Computed values

| compound | symmetry | theory | real part of the dielectric constant at a wavelength of 633 nm | imaginary part of the dielectric function at 633 nm |
|---|---|---|---|---|
| francium manganese hydride Fr3MnH6 | Fm-3m | r2SCAN | 2.6 | 0.58 |
| lithium palladium germanide Li2Pd3Ge | P-3m1 | r2SCAN | -8.4 | 12 |
| niobium iridium silicide NbIrSi | Pnma | r2SCAN | 9.8 | 28 |
| TaZn3Ga3 intermetallic | R-3m | r2SCAN | 7.8 | 12 |
| Ca2Ag5Zn12 intermetallic | R-3m | r2SCAN | -18 | 13 |
| Rh3ZnIn3 intermetallic | R-3m | r2SCAN | -8.4 | 19 |
| La4PdAl12 intermetallic | Im-3m | r2SCAN | -1.6 | 28 |
| Y4PS2 | C2/m | r2SCAN | 1.1 | 8.6 |
| TiPd2Cu | I4/mmm | r2SCAN | 1.5 | 28 |
| Y4Rh2Ag intermetallic | R-3m | r2SCAN | -5.1 | 12 |
| WFeCo2 intermetallic | Fm-3m | r2SCAN | 16 | 28 |
| SrIr2Al5 intermetallic | Immm | r2SCAN | -8.3 | 12 |
| YBi2O4Te | P4/mmm | r2SCAN | 3.7 | 1.1 |
| holmium chromium silicide HoCr2Si2 | I4/mmm | r2SCAN | 12 | 28 |
| magnesium cobalt nickel carbide MgCo2NiC | P4/mmm | r2SCAN | -3.9 | 20 |
| VCoNiZn intermetallic | P4mm | r2SCAN | 5.9 | 25 |
| palladium silver selenide Pd2AgSe | Cmcm | r2SCAN | -3.1 | 14 |
| calcium yttrium antimonide CaY4Sb5 | Immm | r2SCAN+rVV10 | 4.1 | 8.2 |
| cesium rubidium gold oxide Cs2Rb4Au2O | I4/mmm | r2SCAN | 0.88 | 0.24 |
| La2Ir5Ga2 intermetallic | R-3m | r2SCAN | -5.1 | 23 |
| nickel silicide Ni7Si8 | P2/m | r2SCAN | 4.5 | 18 |
| YTa2Ga4 intermetallic | I4/mmm | r2SCAN | 6.1 | 18 |
| platinum copper antimonide Pt4Cu3Sb | I4/mmm | r2SCAN | -2.7 | 21 |
| YAu8Zn4 intermetallic | I4/mmm | r2SCAN | -19 | 13 |